Within r2SCAN+rVV10, monoclinic NaBiTiO4 in P2/c, No. 13 (remark: or more) is found to have an electron effective mass in the heaviest direction of 50 mₑ and a largest principal effective mass of holes of 50 mₑ.

Within r2SCAN+rVV10, monoclinic Na2Bi2HfTi2O10 in P21/c, No. 14 (remark: or more) is found to have an electron effective mass in the heaviest direction of 50 mₑ and a largest principal effective mass of holes of 50 mₑ.

Within r2SCAN+rVV10, LiMg10O9(OH)F2 in R-3m (remark: or more) is found to have an electron effective mass in the heaviest direction of 50 mₑ and a largest principal effective mass of holes of 50 mₑ.

tetragonal Na2SrTeI2 in P4/nmm, No. 129 was studied in r2SCAN+rVV10 (remark: or more), where its electron effective mass in the heaviest direction equals 50 mₑ and its largest principal effective mass of holes equals 50 mₑ.

triclinic Ag32Cu15Ge2O4(PO4)15 in P1, No. 1 was studied in DFT-r2SCAN (remark: or more), where its electron effective mass in the heaviest direction equals 50 mₑ and its largest principal effective mass of holes equals 50 mₑ.